First-principles data

Formula, Space group, Case, Theory, Result
MgCd3Te4, "P-43m, #215", -, DFT-PBEsol, lowest Γ-point phonon frequency excluding acoustic modes (imaginary reported as negative) 29.56 cm^-1; mean phonon thermal conductivity κph at a temperature of 300 K 4.768 W/(m·K); mean κ_lat of the monoisotopic crystal at T = 300 K 4.840 W/(m·K)
KGaSnSeS3, "P1, #1", -, DFT-PBEsol, lowest Γ-point phonon frequency excluding acoustic modes (imaginary reported as negative) 57.03 cm^-1; mean electronic dielectric constant ε∞ 5.205; long-wavelength refractive index n∞ averaged over polarisation directions 2.281
Li2AlIrO4, P2/m, +1% biaxial strain in the (100) plane, DFT-PBEsol, lowest Γ-point phonon frequency excluding acoustic modes (imaginary reported as negative) 129.0 cm^-1; mean electronic dielectric constant ε∞ 4.573; long-wavelength refractive index n∞ averaged over polarisation directions 2.138
C15 NbCr2, -, +2.4% uniaxial strain parallel to [110], PET-OMat-S (machine-learned potential), lowest Γ-point phonon frequency excluding acoustic modes (imaginary reported as negative) 180.6 cm^-1
BaIr2Sb2, I4/mmm, -, rVV10, lowest Γ-point phonon frequency excluding acoustic modes (imaginary reported as negative) 67.65 cm^-1
VWAl, "I4mm, #107", -, DFT-PBEsol, lowest Γ-point phonon frequency excluding acoustic modes (imaginary reported as negative) 227.3 cm^-1; basal-plane resistivity due to electron-phonon scattering at 300 K 38.08 uOhm cm; c-axis ρe-ph at 300 K 32.50 uOhm cm; λep 0.389; electronic mean free path at T = 300 K 4.777 nm
tetragonal YC2, I4/mmm, -2% uniaxial strain along [110], CHGNet 0.3.0 (machine-learned potential), lowest Γ-point phonon frequency excluding acoustic modes (imaginary reported as negative) 138.5 cm^-1
Bi2Se3, "P21/m, #11", -, DFT-PBEsol, lowest Γ-point phonon frequency excluding acoustic modes (imaginary reported as negative) 35.96 cm^-1
Mg2Cd4TeSSe4, C2/m, -2.25% biaxial strain in the (001) plane, DFT-r2SCAN, lowest Γ-point phonon frequency excluding acoustic modes (imaginary reported as negative) 32.60 cm^-1
GeSc2Te4, "R3m, #160", -, rVV10, lowest Γ-point phonon frequency excluding acoustic modes (imaginary reported as negative) 27.53 cm^-1
MgPd3Au2, P-3m1, -, DFT-r2SCAN, lowest Γ-point phonon frequency excluding acoustic modes (imaginary reported as negative) 69.65 cm^-1
Ti2Rh, I4/mmm, +1% biaxial strain in the (100) plane, DFT-HSE06, lowest Γ-point phonon frequency excluding acoustic modes (imaginary reported as negative) 170.8 cm^-1